Simulation summary

compound; space group; system; method; remark; result
CuAlTe2; I-42d; -1.5% biaxial strain in the (001) plane; GGA-PBEsol; -; "harmonic mean of the directional hole effective masses 0.245 m_0; elastic strain energy 2.825 meV atom⁻¹; avg. in-plane stress (+ = tension) -1.112 GPa"
C30H36Br2N2O4; P-1; pressurized to 1 GPa; r2SCAN+D3(BJ); doubtful; harmonic mean of the directional hole effective masses 2.110 m_0
BiAgSeTe; R-3m; -; GAM; doubtful; harmonic mean of the directional hole effective masses 0.453 m_0
CsRbBr2Cl4; R-3m; -; r²SCAN; doubtful; harmonic mean of the directional hole effective masses 2.196 m_0
ordered Ga0.625Al0.375Te0.375Se0.625; P3m1; -; r2SCAN+D3(BJ); -; harmonic mean of the directional hole effective masses 0.300 m_0
BeO2; Pa-3; -; r²SCAN; doubtful; harmonic mean of the directional hole effective masses 1.089 m_0
YSc6InN8; C2/m; +3% (001) biaxial strain, out-of-plane dimension fixed; r²SCAN; -; "harmonic mean of the directional hole effective masses 0.427 m_0; avg. in-plane stress (+ = tension) 12.52 GPa"
LiAlSe2; I-42d; under uniaxial strain of -1.6% in the [100] direction; r²SCAN; -; "harmonic mean of the directional hole effective masses 0.614 m_0; elastic strain energy 0.514 meV atom⁻¹; uniaxial stress (tension positive) -0.492 GPa"